Simulation summary

amorphous InGaZnO4 of low density (5.53 g/cm³), O atom (bonded to 1 In, 1 Ga and 1 Zn; 3.42 Å from the defect) at interstitial H (charge -1; as a hydroxyl; nearest metals Zn at 2.4 Å, Ga at 2.5 Å, In at 2.5 Å, In at 2.8 Å and Ga at 3.2 Å)
functional: LAK on r²SCAN geometries
remark: such values missed their lab check; a learned potential made the glass; metals trap two of the electrons, and in HSE06 such forms are almost never as stable as charge +1; includes a lasting rearrangement of the glass
¹⁷O quadrupolar coupling constant C_Q: -4.60 MHz